near-interface Si dangling bond backed by three O, SiO2 on Si0.75Ge0.25(110) strained to Si, 4.3 Å into the amorphous SiO2 from interface 2, total charge +1, reaction: Si-H + H on an anion → bare Si + H2 by hybrid DFT (HSE06) (remark: one path at one site in one model; this method missed its lab check) -> E_initial w.r.t. isolated dangling bond (q = 0) + H2(g) + hole at the Si0.75Ge0.25 VB edge -1.06 eV, relative TS energy (reference: neutral dangling bond alone + H2 gas + hole at Ev of Si0.75Ge0.25) -0.12 eV, relative energy of the final state (zero = isolated neutral dangling bond + H2 gas + hole at EV of Si0.75Ge0.25) -0.30 eV